HSE06 predicts that the neutral Pd vacancy in Ag3PdSb4Sr2 (P-4m2) (40-atom supercell, elemental reference states) (remark: doubtful: it includes the strain energy of another functional's geometry) has a defect formation energy of 1.4 eV.
r²SCAN+rVV10 gives neutral antisite Fe on the Ni sublattice (next to 2 Fe, 2 Mn, 6 Ni and 2 Pd) in FeMnNi3Pd3 (P4mm) (32-atom host supercell) a density of electronic states g(E) within roughly 0.4 eV on either side of the Fermi level of 0.549 states/eV per atom, a spin polarisation in the vicinity of the Fermi level of -46.57 %, a total spin moment per cell of 43.22 Bohr magnetons and a largest atomic spin magnetic moment of 4.058 Bohr magnetons.
PBEsol predicts that Ca2CdO3 (P-3m1) has a mean atomic volume of 13 Å3/atom.
r2SCAN predicts that a Cu dopant on a Zn site (next to 4 Co and 8 Zn) in CoMnZn2 (P4mm) (1 out of 16) has a density of electronic states g(E) within roughly 0.4 eV on either side of the Fermi level of 0.516 states/eV per atom, a spin polarisation in the vicinity of the Fermi level of -26.36 %, a total spin moment per cell of 10.03 Bohr magnetons and a largest atomic spin magnetic moment of 3.836 Bohr magnetons.
HSE06 gives a (0001) slab of iron (≈8 Å thick, Fe → Ni substitution at the outermost Fe sites) a calculated band gap of 0.0 eV.
TM gives CaHSbZn(11-20) (R-3m) (8.6 Å slab) an ionization energy of 4.4 eV.
HSE06 gives the neutral Si vacancy (site 3 of 4) in ordered Sn0.4Ge0.2Si0.4 (P1) (30-atom host supercell) a calculated E_LUMO − E_HOMO of 0.000 eV.
r2SCAN gives an Au dopant on a Pt site in CuGaPt2 (P4/mmm) (dopant: Au, 25%) a unit cell dimension a of 3.961 Å, a lattice parameter c of 3.641 Å, an average distance from the impurity site to the 12 nearest atoms of 2.727 Å and an atomic volume change ΔΩ/Ω_0 of 2.290 %.
r2SCAN gives ordered Sn0.4375Ge0.5625 (Cm) a unit cell dimension a of 7.442 Å, a lattice constant b of 4.297 Å and a lattice parameter c of 28.27 Å.
PBEsol+DMFT gives Nb2RhAu2 (Immm) a largest long-lived d-shell local moment in the paramagnetic state of 0.171 Bohr magnetons, a maximum short-time (τ = 0) d-shell moment of 1.750 Bohr magnetons and a mass enhancement m*/m of 1.131.
PBEsol predicts that CoIr6Ru5 (Immm) has a longitudinal sound speed in the polycrystalline material of 6.124 km/s, a S-wave velocity of the polycrystalline material of 3.646 km/s and an elastic Debye temperature θ_D of 505.3 K.
mBEEF predicts that GeNi3Si(11-20) (P-6m2) (11.4 Å slab) has a density of electronic states g(E) within roughly 0.2 eV on either side of the Fermi level of 0.505 states/eV per atom.